{"compound": "low-density a-InGaZnO4 (ρ = 5.53 g/cm³)", "system": "O atom (bonded to 1 In and 2 Zn; 3.62 Å from the defect) at an O vacancy (charge +2; the missing O was bonded to 2 In, 1 Ga and 1 Zn; nearest metals Ga at 2.2 Å, In at 2.3 Å, In at 2.6 Å, Zn at 3.7 Å and Zn at 3.7 Å)", "method": "HSE06 on r2SCAN geometries", "remark": "such values missed their lab check; a learned potential made the glass; includes a lasting rearrangement of the glass", "NQCC C_Q for ¹⁷O [MHz]": 6.69}